Simulation summary

| crystal | space group | theory | result |
|---|---|---|---|
| YZr2Ir2In3 | Amm2 | DFT (r2SCAN) | density of states at the Fermi level with spin-orbit coupling 0.54 per eV per atom |
| Y2Pt2Ga3 | C2/m, #12 | DFT (r2SCAN) | density of states at the Fermi level with spin-orbit coupling 0.56 per eV per atom |
| Mg2Ni3Ir | P6_3/mmc, #194 | DFT (r2SCAN) | density of states at the Fermi level with spin-orbit coupling 0.50 per eV per atom; cohesive energy per atom with spin-orbit coupling (SOC) 4.18 eV atom⁻¹ |
| Hf2Co4P3 | P-62m, #189 | DFT (r2SCAN) | density of states at the Fermi level with spin-orbit coupling 0.37 per eV per atom; cohesive energy per atom with spin-orbit coupling (SOC) 5.47 eV atom⁻¹ |
| MgAg5Sb | P4/mmm, #123 | DFT (r2SCAN) | density of states at the Fermi level with spin-orbit coupling 0.38 per eV per atom |
| Hf5Ti | P-62m | DFT (r2SCAN) | density of states at the Fermi level with spin-orbit coupling 0.70 per eV per atom; cohesive energy per atom with spin-orbit coupling (SOC) 5.77 eV atom⁻¹ |
| HfCoSn | F-43m, #216 | DFT (r2SCAN) | density of states at the Fermi level with spin-orbit coupling 1.24 per eV per atom |
| Ba2Sr3Al5Sn | P-6m2 | DFT (r2SCAN) | density of states at the Fermi level with spin-orbit coupling 0.24 per eV per atom |
| Ag6CdTe4 | I-42m, #121 | r2SCAN+rVV10 | density of states at the Fermi level with spin-orbit coupling 0.003 per eV per atom |
| Mg2Ru2Sn | P4/mbm, #127 | DFT (r2SCAN) | density of states at the Fermi level with spin-orbit coupling 0.58 per eV per atom |
| Y5IrZn4 | P4/mmm | DFT (r2SCAN) | density of states at the Fermi level with spin-orbit coupling 0.74 per eV per atom; cohesive energy per atom with spin-orbit coupling (SOC) 3.76 eV atom⁻¹ |
| Ce2PtSi2 | C2/m | DFT (r2SCAN) | density of states at the Fermi level with spin-orbit coupling 0.94 per eV per atom |
| HfPd8Sn2 | C2/m | DFT (r2SCAN) | density of states at the Fermi level with spin-orbit coupling 0.45 per eV per atom |
| CrIrP | Pnma, #62 | DFT (r2SCAN) | density of states at the Fermi level with spin-orbit coupling 0.05 per eV per atom; cohesive energy per atom with spin-orbit coupling (SOC) 4.98 eV atom⁻¹ |
| SrPt2P2 | P4/nmm, #129 | DFT (r2SCAN) | density of states at the Fermi level with spin-orbit coupling 0.61 per eV per atom |
| BaAu2GaSn | P4/nmm | DFT (r2SCAN) | density of states at the Fermi level with spin-orbit coupling 0.52 per eV per atom |
| WMnAs2 | Pmn2_1, #31 | DFT (r2SCAN) | density of states at the Fermi level with spin-orbit coupling 0.30 per eV per atom |
| Zr3BTe | Cmcm, #63 | DFT (r2SCAN) | density of states at the Fermi level with spin-orbit coupling 0.39 per eV per atom |
| Lu3Ir2Hg | P4/mmm, #123 | DFT (r2SCAN) | density of states at the Fermi level with spin-orbit coupling 0.44 per eV per atom |
| Mg5MnPt6 | Immm | DFT (r2SCAN) | density of states at the Fermi level with spin-orbit coupling 0.23 per eV per atom; cohesive energy per atom with spin-orbit coupling (SOC) 4.39 eV atom⁻¹ |
| PuPtIn | P-62m, #189 | DFT (r2SCAN) | density of states at the Fermi level with spin-orbit coupling 1.00 per eV per atom |
| TaIrPd | Cmcm, #63 | DFT (r2SCAN) | density of states at the Fermi level with spin-orbit coupling 0.33 per eV per atom |
| Y6Rh2Au | Immm, #71 | DFT (r2SCAN) | density of states at the Fermi level with spin-orbit coupling 0.94 per eV per atom |
| Gd3Pd6Sb5 | Pmmn, #59 | DFT (r2SCAN) | density of states at the Fermi level with spin-orbit coupling 0.41 per eV per atom |
| MgIn5Sn2 | Pbam, #55 | DFT (r2SCAN) | density of states at the Fermi level with spin-orbit coupling 0.46 per eV per atom |
| Rh2TaAl | I4/mmm, #139 | DFT (r2SCAN) | density of states at the Fermi level with spin-orbit coupling 0.27 per eV per atom; cohesive energy per atom with spin-orbit coupling (SOC) 6.23 eV atom⁻¹ |
| Ba2MgAu3Bi4 | P-4m2, #115 | r2SCAN+rVV10 | density of states at the Fermi level with spin-orbit coupling 0.19 per eV per atom |
| Sr3Ca2LaTe6 | C2/m | r2SCAN+rVV10 | density of states at the Fermi level with spin-orbit coupling 0.23 per eV per atom |
| Ni3Co3Te2O16 | Cm | r2SCAN+U | density of states at the Fermi level with spin-orbit coupling 0.22 per eV per atom |
| LaAc2ThP4 | P2/m, #10 | r2SCAN+rVV10 | density of states at the Fermi level with spin-orbit coupling 0.24 per eV per atom |
| Mg2CoIrP2 | Ibam, #72 | DFT (r2SCAN) | density of states at the Fermi level with spin-orbit coupling 0.34 per eV per atom; cohesive energy per atom with spin-orbit coupling (SOC) 4.09 eV atom⁻¹ |
| Sc10Sb3As3 | P-62m | DFT (r2SCAN) | density of states at the Fermi level with spin-orbit coupling 0.60 per eV per atom |